Crystal  System  Method  Remark  Result
wurtzite CdS (P6₃mc) with an Br-for-S substitution of 6.25%, 1.2×10²¹ per cm³  neutral dopants in a periodic supercell, lattice constants fixed at the undoped r2SCAN+rVV10 values, without SOC  HSE06 on r2SCAN geometries  not checked against measurements  no. of mobile electrons per dopant atom 1; theoretical E_g (undoped host) 2.215 eV
Zn₂SnO₄ (P₄₁₂₂) with Mo/(Mo+Zn) = 3.12% (7.7×10²⁰ cm⁻³)  uncharged dopants in a regular array, each next to 6 oxygen atoms, r2SCAN lattice as before doping, SOC ignored  r²SCAN  not checked against measurements; one dopant per cell can't show mixed charge states  no. of mobile electrons per dopant atom 1
bulk ZnSe (F-43m) in which 3.12% of the zinc sites are occupied by aluminum (impurity density 6.9×10²⁰ cm⁻³)  neutral dopants in a periodic supercell, undoped r2SCAN lattice parameters, without SOC  TASK on r2SCAN geometries  not checked against measurements  no. of mobile electrons per dopant atom 1
H-substituted rutile GeO₂ (P42/mnm) ([H] = 1.5×10²¹ cm⁻³, 2.08% of O sites)  neutral dopants in a periodic supercell, undoped r2SCAN lattice parameters, without SOC  HSE06 on r2SCAN geometries  not checked against measurements; one dopant per cell can't show mixed charge states  no. of mobile electrons per dopant atom 1
InAlP2 (P-4m2) with Si on 12.5% of the In sites (1.4×10²¹ cm⁻³)  ordered alloy, periodic array of neutral dopants, at the undoped r2SCAN lattice, no spin-orbit coupling  r²SCAN  not checked against measurements  no. of mobile electrons per dopant atom 1
MgZnO₂ (Pmc2₁) with 3.12% W on the Mg site, 6.6×10²⁰ W atoms/cm³  ordered alloy host, neutral dopants in a periodic supercell, lattice fixed at undoped r2SCAN values, C_s site, without spin-orbit coupling  LAK on r2SCAN geometries  not checked against measurements; another form is close in energy, and other methods may prefer it; one dopant per cell can't show mixed charge states  no. of mobile electrons per dopant atom 1
InGaZnO4 (R3m) with W on 4% of the Ga sites (4.9×10²⁰ cm⁻³)  crystal with Ga and Zn in separate layers, periodic array of neutral dopants, at the undoped r2SCAN lattice, site symmetry 3m, no spin-orbit coupling  r²SCAN  not checked against measurements; another form is close in energy, and other methods may prefer it; one dopant per cell can't show mixed charge states  no. of mobile electrons per dopant atom 1
AlP (F-43m) with Se on 6.25% of the P sites (1.5×10²¹ cm⁻³)  periodic array of neutral dopants, at the undoped r2SCAN lattice, no spin-orbit coupling  TASK on r2SCAN geometries  not checked against measurements  no. of mobile electrons per dopant atom 1
cubic ZnS (F-43m) containing 4.0×10²⁰ cm⁻³ substitutional Cl on S sites (1.56% site fraction)  neutral dopants in a periodic supercell, undoped r2SCAN lattice parameters, without SOC  r²SCAN  not checked against measurements  no. of mobile electrons per dopant atom 1
Zn2SnO4 (P4122) with W on 12.5% of the Zn sites (3.1×10²¹ cm⁻³)  periodic array of neutral dopants, site beside 6 O, at the undoped r2SCAN lattice, site symmetry 2, no spin-orbit coupling  LAK on r2SCAN geometries  not checked against measurements; one dopant per cell can't show mixed charge states  no. of mobile electrons per dopant atom 1